Simulation summary

When CoAgSi2 (Pmn21, #31) is calculated with PBE, the volume is 14.3 Å³/atom.